Relaxed structures from a DFT study of randomly placed In atoms on Cu sites in Cu (Fm-3m); 25.0 per 100 lattice sites

They can include metastable forms, forms that only their symmetry keeps from distorting, and reference structures, such as a clean host or a free molecule. Many lattices were held, and may come from another functional. Learned potentials proposed many of the starting structures, and made any amorphous part.

A periodic cell (156 Cu and 52 In atoms), relaxed in PBEsol with the lattice free:
208
Lattice="3.7757 -10.5931 10.7476 3.2051 -8.023 -12.2151 11.5275 5.8677 0.1977" pbc="T T T"
Cu 3.448 -8.053 -11.959
Cu 11.181 -3.935 -10.26
Cu 8.532 -4.453 -10.062
Cu 4.964 -8.25 -9.978
Cu 3.273 -6.391 -10.027
In 6.754 -6.354 -10.034
Cu 10.331 -6.28 -9.86
Cu 14.665 -4.002 -9.873
Cu 12.967 -2.252 -9.889
Cu 6.748 -4.419 -8.178
Cu 10.137 -4.419 -8.183
Cu 4.784 -10.005 -8.142
Cu 4.912 -6.429 -8.144
Cu 12.729 -3.913 -8.051
Cu 8.456 -2.612 -8.086
Cu 6.715 -8.25 -8.043
Cu 8.593 -6.364 -8.019
Cu 14.348 -5.795 -8.013
Cu 14.644 -2.305 -7.976
In 10.558 -8.448 -7.939
Cu 11.811 -6.161 -7.894
Cu 11.005 -2.146 -7.888
Cu 12.989 -0.469 -7.901
Cu 13.268 -8.154 -7.412
Cu 6.682 -10.132 -6.469
Cu 4.898 -8.238 -6.354
Cu 3.242 -6.391 -6.298
Cu 8.621 -4.461 -6.326
Cu 8.463 -8.296 -6.214
Cu 16.063 -6.005 -6.239
Cu 14.469 -4.095 -6.174
In 6.594 -6.123 -6.14
Cu 12.847 -2.209 -6.138
Cu 11.193 -0.295 -6.066
Cu 13.141 1.39 -6.122
Cu 11.149 -3.947 -6.014
Cu 13.071 -6.111 -5.851
In 6.776 -2.635 -5.892
Cu 9.413 -2.039 -5.856
Cu 4.421 -4.157 -5.761
In 10.315 -6.431 -5.645
In 9.499 -10.744 -5.443
Cu 12.084 -8.553 -5.226
In 14.989 -8.212 -5.239
Cu 6.5 -12.061 -5.047
Cu 13.833 -10.744 -4.956
Cu 4.908 -10.088 -4.807
Cu 8.351 -13.554 -4.516
Cu 14.599 -2.361 -4.418
Cu 13.019 -0.393 -4.336
Cu 11.304 1.511 -4.341
Cu 12.849 -4.14 -4.219
Cu 11.225 -2.108 -4.222
Cu 14.739 -5.871 -4.064
In 6.982 -8.688 -4.05
Cu 4.897 -2.089 -4.028
Cu 9.607 -0.219 -4.043
Cu 9.785 -8.484 -3.915
In 4.684 -6.291 -3.917
Cu 8.16 -6.33 -3.945
In 2.393 -3.761 -3.917
Cu 11.604 -10.55 -3.801
Cu 6.525 -4.241 -3.792
In 9.331 -3.983 -3.786
In 6.04 -14.328 -3.663
Cu 10.377 -12.665 -3.524
Cu 7.476 -1.784 -3.539
Cu 13.551 -12.754 -3.35
In 12.263 -6.632 -3.3
Cu 13.556 -8.968 -3.171
Cu 6.846 -16.746 -3.089
Cu 15.378 -10.932 -3.062
Cu 5.332 -11.834 -2.961
In 8.027 -11.465 -2.843
In 3.691 -9.764 -2.542
Cu 11.585 0.051 -2.373
Cu 2.666 -5.851 -2.328
In 12.808 -2.294 -2.206
In 10.346 2.42 -2.034
Cu 11.281 -8.923 -1.946
In 4.615 -3.749 -1.869
In 7.956 0.18 -1.872
Cu 3.094 -1.562 -1.834
Cu 5.492 -1.051 -1.82
In 9.614 -6.811 -1.675
In 9.744 -2.041 -1.731
Cu 11.119 -15.686 -1.568
Cu 14.731 -6.523 -1.62
Cu 13.542 -14.838 -1.505
In 9.158 -13.888 -1.486
In 13.036 -10.895 -1.492
Cu 8.878 -9.304 -1.496
In 6.899 -5.758 -1.537
Cu 12.916 -4.825 -1.461
Cu 8.802 -16.749 -1.374
Cu 11.772 -13.25 -1.426
Cu 10.372 -11.25 -1.393
In 15.534 -8.926 -1.356
Cu 7.138 -2.974 -1.372
Cu 12.096 4.276 -1.369
Cu 14.999 -12.798 -1.283
In 6.243 -9.578 -1.282
Cu 1.863 -3.749 -1.288
Cu 6.923 -15.18 -1.114
Cu 16.873 -11.169 -0.946
In 4.293 -7.264 -0.772
In 6.115 -12.699 -0.527
In 12.509 -7.218 -0.28
Cu 10.162 0.333 -0.322
In 10.704 -4.514 -0.169
Cu 8.395 2.109 0.042
In 12.869 -0.238 0.134
Cu 3.359 -0.146 0.182
In 5.856 1.024 0.202
Cu 9.87 4.123 0.326
Cu 12.979 -3.039 0.384
Cu 13.227 -12.847 0.5
Cu 10.471 -8.824 0.549
Cu 1.88 -2.052 0.515
Cu 11.472 2.287 0.457
In 8.724 -11.045 0.645
In 14.784 -4.892 0.596
Cu 8.547 -5.709 0.657
Cu 8.6 -3.151 0.715
In 5.499 -2.038 0.653
Cu 10.809 -1.914 0.69
Cu 8.611 -15.041 0.808
Cu 10.56 -13.167 0.78
Cu 11.728 -10.949 0.825
Cu 15.076 -7.53 0.829
Cu 6.477 -4.464 0.773
In 14.907 -10.929 0.941
In 3.62 -4.397 0.926
Cu 16.954 -9.224 1.033
In 7.493 -8.152 0.962
Cu 5.827 -10.565 1.118
In 8.231 -0.546 1.307
Cu 13.137 -9.049 1.354
Cu 3.5 -8.358 1.545
Cu 5.28 -6.571 1.578
Cu 9.614 2.419 2.164
Cu 1.471 -3.818 2.308
Cu 3.491 -2.064 2.444
Cu 12.791 -1.633 2.438
In 10.949 0.281 2.36
In 5.556 -12.982 2.477
In 10.083 -6.882 2.502
In 11.881 -4.23 2.606
Cu 5.396 -0.303 2.572
Cu 7.06 -15.247 2.696
In 8.558 -13.116 2.733
Cu 9.125 -9.42 2.733
Cu 7.26 -2.785 2.744
Cu 5.567 -8.748 2.79
In 13.461 -6.825 2.844
Cu 7.319 -6.136 2.795
Cu 10.603 -11.352 2.891
Cu 15.107 -9.083 2.926
Cu 9.127 -4.467 2.939
Cu 9.844 -2.109 2.887
Cu 4.022 -10.766 2.964
Cu 3.288 -6.156 2.968
Cu 5.33 -4.438 2.971
Cu 13.094 -10.869 3.063
Cu 7.088 -10.792 3.142
Cu 11.493 -9 3.089
Cu 3.114 -3.964 4.101
In 3.286 -8.52 4.229
Cu 5.306 -2.26 4.197
Cu 5.39 -6.609 4.286
Cu 12.703 0.2 4.325
In 7.396 -8.448 4.583
Cu 7.209 -4.517 4.621
Cu 11.652 -6.913 4.743
Cu 8.95 -10.973 4.761
Cu 13.313 -8.888 4.752
Cu 6.887 -12.515 4.948
Cu 8.982 -6.301 4.914
Cu 13.354 -4.945 4.882
In 11.943 -2.322 4.903
Cu 5.452 -10.321 4.974
Cu 10.012 -8.665 5.017
Cu 11.528 -10.673 5.118
In 15.465 -6.869 5.125
Cu 10.766 -4.657 5.183
In 8.933 -2.673 5.23
Cu 4.976 -4.509 5.46
Cu 3.093 -6.103 5.679
Cu 7.018 -6.228 6.429
In 4.984 -8.04 6.65
Cu 13.244 -6.8 6.617
Cu 7.402 -10.45 6.679
Cu 11.829 -8.734 6.743
Cu 5.528 -11.882 6.938
Cu 8.532 -8.133 6.904
Cu 10.562 -6.533 6.913
Cu 8.863 -4.655 6.892
Cu 9.834 -10.26 6.972
Cu 13.522 -2.388 7.104
In 14.91 -4.68 7.17
Cu 12.225 -4.609 7.208
Cu 8.686 -6.487 8.637
Cu 5.624 -10.054 8.703
Cu 10.267 -8.308 8.683
Cu 6.441 -7.552 8.662
Cu 7.99 -9.512 8.876
Cu 12.033 -6.577 8.937
Cu 13.69 -4.817 9.371

A periodic cell (156 Cu and 52 In atoms), relaxed in PBEsol with the lattice free:
208
Lattice="3.234 -8.4592 -10.7381 -11.8118 3.4096 -7.3107 8.1164 12.4722 -2.9075" pbc="T T T"
In -1.637 5.508 -19.73
Cu -1.257 8.003 -18.858
In -3.577 0.471 -18.053
Cu -5.585 -1.273 -18.022
Cu 0.29 5.744 -18.033
In -7.35 -3.511 -17.782
In 0.438 3.091 -17.573
Cu -4.192 3.058 -17.28
In -2.059 4.515 -16.91
Cu 2.515 5.897 -16.868
Cu -1.994 9.454 -16.911
Cu -1.789 1.782 -16.7
Cu -0.073 7.877 -16.677
In -4.057 -1.84 -15.757
Cu -4.221 5.415 -15.723
Cu -6.253 -0.596 -15.61
Cu -1.769 -0.543 -15.59
Cu -4.155 1.064 -15.593
Cu -6.463 -4.653 -15.375
Cu 0.37 1.493 -15.364
Cu -2.102 7.232 -15.43
Cu 0.206 9.886 -15.439
Cu -7.903 -2.552 -15.312
Cu 4.406 1.866 -15.271
In 2.219 3.56 -15.285
In 0.248 5.73 -15.275
In 0.106 -2.636 -15.245
Cu 2.15 -0.51 -15.234
Cu 2.074 7.931 -15.244
In 6.412 3.888 -14.883
In 4.023 5.815 -14.728
Cu -2.191 5.083 -14.295
Cu -4.408 7.459 -14.238
In -2.163 9.54 -14.198
In -1.049 -5.552 -14.086
In -3.995 -4.458 -14.077
Cu -6.1 1.307 -14.062
In -4.215 3.263 -14.066
In -1.952 1.459 -13.966
Cu -5.89 -2.546 -13.911
Cu -2.16 -2.418 -13.881
Cu -0.128 3.426 -13.881
Cu -7.948 -0.476 -13.847
Cu 0.098 -0.367 -13.772
Cu -0.003 7.938 -13.79
Cu 2.231 1.538 -13.722
Cu 2.106 9.81 -13.66
Cu 2.244 -2.393 -13.638
Cu 4.137 -0.109 -13.642
Cu -4.041 -0.418 -13.497
Cu 5.924 1.657 -13.336
Cu 4.163 3.492 -13.346
Cu 1.877 6.385 -13.229
Cu 3.845 8.008 -13.118
Cu 6.2 5.758 -13.03
Cu -2.346 7.128 -12.958
Cu -4.438 9.615 -12.869
Cu 8.186 4.034 -12.806
Cu -4.232 5.485 -12.714
Cu -0.368 5.517 -12.579
Cu -7.964 1.605 -12.51
Cu -2.518 11.453 -12.477
Cu -6.352 3.615 -12.428
Cu -2.125 3.687 -12.397
Cu -6.11 -0.799 -12.257
Cu -1.913 -0.624 -12.194
In -0.061 10.204 -12.212
Cu -3.994 -2.606 -12.142
In 0 -2.437 -12.057
Cu 0.083 1.596 -12.087
In 1.864 3.716 -12.089
Cu 1.948 -4.211 -11.958
In 2.059 -0.285 -11.908
Cu 3.825 5.666 -11.912
Cu 6.081 8.168 -11.856
Cu 0.035 -6.279 -11.777
Cu 4.028 -2.146 -11.844
Cu 3.989 1.605 -11.761
Cu 1.828 8.285 -11.752
In -2.057 -4.507 -11.663
Cu 5.82 -0.269 -11.744
Cu 5.922 3.57 -11.669
Cu 7.685 1.719 -11.585
Cu 8.28 6.202 -11.648
In -3.606 13.613 -11.585
In -5.33 1.465 -11.5
Cu -8.32 -0.574 -11.247
In -10.188 1.24 -11.131
In -4.283 7.665 -11.11
Cu -6.059 5.596 -10.997
In -0.694 7.631 -11.028
In -2.278 1.633 -10.856
Cu -8.547 3.439 -10.895
Cu -4.142 3.73 -10.923
Cu -2.333 5.585 -10.9
Cu -3.997 -0.64 -10.758
Cu 1.455 5.947 -10.77
Cu -4.432 11.123 -10.823
In -0.586 12.702 -10.827
Cu -0.348 3.82 -10.699
Cu -2.43 9.676 -10.75
Cu 3.941 7.955 -10.523
Cu 2.003 -6.105 -10.363
In 5.921 5.979 -10.399
Cu 1.797 10.341 -10.382
Cu -2.111 -2.291 -10.326
Cu -0.115 -0.292 -10.254
Cu 3.833 3.544 -10.294
Cu 0.133 -4.276 -10.185
Cu 1.997 -2.364 -10.208
Cu 1.847 1.754 -10.21
Cu 3.863 -4.142 -10.134
Cu 5.747 -2.218 -10.078
Cu 3.948 -0.335 -10.122
Cu 5.805 1.645 -10.079
In 8.144 3.949 -10.134
Cu -7.519 1.375 -10.029
Cu 7.67 8.077 -9.926
Cu -6.19 3.507 -9.599
Cu -2.099 14.779 -9.556
Cu -6.029 -0.489 -9.359
Cu -4.215 5.561 -9.357
Cu -6.42 7.478 -9.421
Cu -2.733 12.158 -9.408
Cu -2.29 3.801 -9.18
In -8.122 5.429 -9.203
Cu -4.222 1.619 -9.098
Cu -0.389 1.931 -9.062
Cu 1.465 4.018 -9.052
Cu -0.484 5.745 -9.059
Cu -2.46 7.541 -9.085
In 1.399 8.03 -9.039
Cu -4.276 -2.359 -8.887
In 3.437 5.756 -8.938
Cu 3.585 9.873 -8.862
Cu 1.895 -0.377 -8.755
Cu 1.377 12.083 -8.806
Cu 3.854 1.681 -8.711
Cu 5.704 3.798 -8.683
In -4.294 9.626 -8.749
In -0.72 10.243 -8.725
Cu -0.139 -2.296 -8.554
In -2.303 -0.392 -8.63
Cu 3.85 -2.18 -8.469
Cu 5.695 -0.248 -8.477
Cu -8.571 2.9 -8.472
Cu 5.542 7.901 -8.544
Cu 7.512 6.096 -8.364
In 1.914 -4.243 -8.303
Cu -0.774 13.109 -8.166
Cu -4.24 3.7 -7.674
In -6.224 1.754 -7.505
Cu -2.295 1.976 -7.495
Cu -2.454 5.623 -7.475
In 1.593 1.938 -7.437
Cu -0.478 3.906 -7.412
Cu -0.096 -0.12 -7.251
Cu 3.591 3.77 -7.297
Cu -0.592 7.542 -7.296
In 5.691 10.278 -7.264
Cu -2.365 -2.611 -7.185
Cu -4.544 -0.372 -7.214
Cu 1.294 5.843 -7.156
In -5.313 6.196 -7.188
Cu 1.573 10.059 -7.208
In 3.473 12.255 -7.208
Cu 5.429 5.835 -7.077
Cu 7.631 8.266 -7.146
Cu 3.768 -0.142 -7.016
Cu 5.608 1.94 -6.997
Cu 1.942 -1.999 -6.905
In 3.342 7.908 -6.919
In -2.967 8.193 -6.527
In -7.702 3.981 -6.335
Cu 0.857 12.272 -6.327
Cu -0.697 9.824 -6.069
Cu -2.355 -0.037 -5.984
Cu -0.248 -2.21 -5.881
Cu -4.156 1.855 -5.873
Cu -0.462 2.037 -5.798
Cu -2.458 3.711 -5.811
Cu 1.577 -4.172 -5.586
Cu 1.408 3.883 -5.588
Cu 3.433 5.607 -5.648
Cu -0.697 5.65 -5.638
Cu 1.106 8.127 -5.609
Cu 1.76 0.005 -5.549
Cu 3.478 10.123 -5.502
Cu 5.416 4.003 -5.445
Cu -5.211 4.197 -5.375
In 3.583 2.041 -5.271
In 5.644 8.197 -5.262
Cu -6.604 1.828 -4.754
Cu -2.265 1.741 -4.183
In 6.374 12.461 -4.244
In -0.427 -0.046 -4.147
Cu -0.684 3.791 -3.991
In 1.409 6.053 -4.045
Cu 3.174 8.1 -4.025
Cu 1.33 1.979 -3.862
Cu 5.208 5.933 -3.838
Cu 3.418 4.115 -3.697
Cu 4.979 10.265 -3.512
Cu -0.702 2.088 -2.226
Cu 1.11 0.182 -2.032
In 1.239 3.868 -2.009
Cu 3.212 5.917 -1.987
In 5.049 7.955 -2.048

A periodic cell (156 Cu and 52 In atoms), relaxed in PBEsol with the lattice free:
208
Lattice="0.1304 7.4371 10.7148 0.5938 -11.7357 7.5252 16.2949 -0.4625 0.4794" pbc="T T T"
Cu 0.228 -0.217 0.405
Cu 8.381 -0.396 0.576
Cu 12.484 -0.634 0.667
Cu 4.214 -1.969 1.937
Cu 2.135 -0.04 2.022
In 12.344 -2.725 2.203
In 6.272 -0.363 2.212
Cu 8.287 -2.073 2.347
Cu 10.443 -0.614 2.472
Cu 16.133 -2.51 2.619
Cu 14.194 -0.828 2.609
Cu 0.292 -4.119 3.462
Cu 4.087 -4.145 3.502
In 2.15 -2.324 3.474
Cu 6.291 2.089 3.51
Cu 4.017 -0.252 3.774
Cu 7.845 -3.877 3.925
Cu 5.787 -2.234 3.941
Cu 2.22 1.699 3.89
In 9.758 -5.772 4.15
Cu 12.231 -4.107 4.306
Cu 12.351 -0.534 4.278
In 16.228 -0.532 4.272
Cu 10.601 1.327 4.276
In 8.307 0.072 4.405
Cu 14.241 1.319 4.383
In 14.447 -5.975 4.507
Cu 14.238 -2.596 4.456
In 10.05 -2.348 4.538
Cu 8.441 2.634 4.798
Cu 11.949 -6.373 5.228
Cu 4.406 1.974 5.158
Cu 5.867 -0.162 5.339
Cu 4.013 -5.863 5.409
Cu 2.212 -8.039 5.545
Cu 3.932 -2.43 5.534
Cu 2.113 -4.257 5.554
Cu 5.814 -4.038 5.592
Cu 7.546 -2.163 5.637
Cu 0.378 -6.184 5.83
In 2.372 -0.399 5.817
Cu 0.349 1.428 5.857
In 6.794 -8.431 5.972
Cu 12.184 -2.178 6.005
Cu 14.176 -0.46 6.055
Cu 12.293 1.31 6.056
Cu 10.46 -0.223 6.193
Cu 10.795 -4.296 6.289
In 16.018 -3.576 6.27
Cu 13.331 -4.409 6.427
Cu 6.654 2.102 6.414
Cu 15.14 -8.778 6.63
Cu 11.615 -8.39 6.605
In 8.244 -4.621 6.552
Cu 10.028 2.212 6.723
In 12.027 4.038 6.839
Cu 8.213 4.085 6.784
Cu 13.656 -6.853 6.852
Cu 4.453 3.918 6.863
Cu 0.405 3.792 7.002
Cu 6.041 -6.096 7.069
In 2.497 2.186 7.127
In 14.439 2.086 7.17
In 4.205 -7.966 7.295
Cu 2.402 -6.126 7.344
Cu 4.04 -4.225 7.286
Cu 5.675 -2.012 7.255
Cu 9.793 -2.201 7.372
In 7.865 -0.312 7.416
Cu 2.173 -2.569 7.454
Cu 14.063 -2.348 7.51
Cu 2.636 -10.114 7.606
In 4.836 0.589 7.609
Cu 0.916 -8.19 7.653
In 9.111 -8.111 7.709
Cu 0.631 -4.572 7.778
Cu 12.324 -0.525 7.878
In 11.123 -10.488 8.141
In 11.402 -6.085 8.067
Cu 7.28 -10.088 8.153
Cu 11.93 -3.197 8.22
In 16.125 -1.045 8.159
In 15.168 -10.63 8.427
Cu 13.299 -8.719 8.397
Cu 15.381 -7.025 8.467
Cu 0.378 1.81 8.633
Cu 12.015 1.949 8.615
Cu 10.148 0.292 8.7
Cu 8.062 -5.976 8.844
Cu 9.725 -4.17 8.802
In 6.185 -4.127 8.827
In 8.261 2.213 8.756
Cu 10.218 4.018 8.759
In 14.383 -4.618 8.917
Cu 4.176 5.565 8.939
Cu 6.394 -7.847 9.024
In 8.112 5.672 8.976
In 5.743 3.402 9.073
Cu 4.394 -6.128 9.17
Cu 4.189 -2.455 9.194
Cu 7.974 -2.244 9.23
In 0.404 5.443 9.182
Cu 2.569 -4.382 9.278
In 2.341 -0.578 9.251
Cu 14.107 0.525 9.25
Cu 1.041 -6.402 9.422
Cu 0.571 -2.712 9.414
In 4.734 -10.007 9.461
Cu 1.005 -9.928 9.464
Cu 2.759 -8.145 9.541
Cu 6.067 -0.568 9.555
Cu 14.986 3.028 9.613
In 2.546 3.496 9.62
In 12.759 4.501 9.721
Cu 9.085 -10.14 9.846
Cu 13.163 -6.807 9.933
Cu 13.06 -10.539 10.118
Cu 4.108 1.293 10.088
In 11.035 -8.353 10.186
In 10.444 -2.025 10.196
In 13.468 -1.946 10.189
Cu 15.024 -8.61 10.264
Cu 11.992 -4.369 10.334
Cu 11.979 0.172 10.516
Cu 8.35 -7.655 10.552
Cu 10.068 -5.902 10.553
Cu 8.169 -4.247 10.739
Cu 6.419 -6.011 10.817
Cu 1.614 1.355 10.833
Cu 6.06 5.454 10.805
Cu 3.985 7.176 10.84
In 10.467 2.298 10.891
Cu 4.786 -7.864 11.04
Cu 15.255 -6.21 10.993
Cu 4.473 -4.34 11
Cu 6.155 -2.55 10.984
In 8.348 -0.088 10.952
Cu 13.215 2.203 11.035
Cu 8.142 3.882 10.986
Cu 2.815 -6.137 11.096
Cu 0.902 -4.498 11.131
Cu 2.574 -2.705 11.127
Cu 4.319 -0.873 11.167
Cu 15.386 1.168 11.188
Cu 6.287 1.668 11.182
Cu 10.278 5.19 11.21
Cu 0.354 3.6 11.256
Cu 2.208 5.419 11.322
Cu 14.995 -3.762 11.442
Cu 4.428 3.427 11.411
In 0.769 -8.263 11.462
Cu 14.715 4.872 11.46
In 15.974 -1.306 11.676
Cu 13.051 -8.614 11.81
In 12.95 -5.627 12.367
Cu 8.105 -2.46 12.392
In 10.391 -3.943 12.519
Cu 6.78 -7.685 12.593
Cu 10.677 -7.332 12.572
Cu 8.497 -5.925 12.581
Cu 6.289 -0.547 12.582
Cu 4.207 1.26 12.622
Cu 2.326 2.944 12.579
Cu 6.506 -4.342 12.722
In 2.258 -0.562 12.674
Cu 8.256 1.98 12.658
Cu 6.389 3.785 12.72
Cu 3.026 -7.85 12.766
Cu 4.754 -6.04 12.775
Cu 0.714 -2.806 12.928
Cu 4.488 -2.671 12.851
Cu 13.911 0.208 12.879
Cu 14.95 -7.574 12.965
Cu 0.999 -6.133 12.953
Cu 2.76 -4.441 12.952
In 11.394 -0.683 13.011
Cu 12.062 1.866 13.14
Cu 14.555 2.902 13.058
Cu 10.068 3.589 13.074
Cu 16.469 0.896 13.319
Cu 15.355 -5.088 13.493
In 13.717 -2.726 13.521
In 8.568 -0.804 14.288
Cu 10.474 -5.769 14.432
Cu 6.441 -2.512 14.392
In 6.308 1.572 14.41
Cu 8.462 -4.076 14.472
Cu 2.196 1.396 14.547
Cu 6.735 -6.033 14.557
In 4.454 -0.667 14.622
Cu 2.952 -6.26 14.7
Cu 4.667 -4.403 14.652
Cu 2.567 -2.677 14.696
Cu 0.909 -4.502 14.799
In 16.441 -1.115 15.11
Cu 13.536 -5.072 15.159
Cu 15.35 -6.82 15.302
In 10.995 -2.507 15.277
Cu 15.312 -3.37 15.494
Cu 13.487 -1.03 15.519
Cu 4.395 -2.618 16.395
Cu 2.828 -4.471 16.557
In 6.569 -4.079 16.641
In 11.474 -4.997 16.716
Cu 0.908 -2.746 16.663
Cu 9.024 -3.031 16.94
Cu 13.371 -3.045 17.052
Cu 15.153 -5.062 17.199
